DFT results

Compound	Space group	Method	Remark	Mixing enthalpy with respect to I4/mcm PbTe2 and I4/mcm GeTe2 [meV atom⁻¹]
PbGeTe4	I422, no. 97	r2SCAN	doubtful: the cell and its end members may not have kept one structure	29.18